Simulation summary

crystal	case	functional	remark	energy of the proposed path's top above the adsorbed reactant [eV]
Al(CH3)3Cl* → Al(CH3)2Cl* + CH3* on Mo(321)	-	rev-vdW-DF2	this method missed its lab check; no saddle, as the path falls straight to the products; further bonds break past the saddle; the top lies below the separated reactants or products	-0.02
reaction Al(C2H5)2(Cp)* → Al(C2H5)(Cp)* + C2H5* on Al-terminated Ni2Al3(10-11)	-	r²SCAN+rVV10//rev-vdW-DF2	the same calculation in rev-vdW-DF2 missed its lab check; an adsorbate's ring lies on the surface, and has nearly left its metal; no saddle was found on the path	0.21
reaction AlH(CH3)2* → AlH(CH3)* + CH3* on Al-terminated γ-TiAl(110) precovered with 3.7 CH3CH(CH3)O per nm²	simulation cell of 1.37 nm² in the surface plane	optB88-vdW//rev-vdW-DF2	the same calculation in rev-vdW-DF2 missed its lab check on clean surfaces' barriers; an adsorbed state may be short-lived; the layer rearranges into a higher form than its reference, and a lower one may exist; the search may have missed a lower arrangement of the layer; the barrier may be far too high, as the top wasn't joined to the reactant; no saddle, as the path falls straight to the products; further bonds break past the saddle	0.96
decomposition of MoOI3* into MoI3* and O* over the Mo/Si-terminated (110) facet of MoSi2 in its tetragonal phase	-	r²SCAN+rVV10//rev-vdW-DF2	the same calculation in rev-vdW-DF2 missed its lab check; the barrier may be far too high, as the top wasn't joined to the reactant; no saddle, as the path falls straight to the products	0.49